Task: estimate the GGA-PBEsol result for V2WO8 [No. 1] (Cm configuration, 50% heteroatomic pairs).
Answer: energy relative to the Cm ordering with 20% unlike pairs 28.77 meV atom⁻¹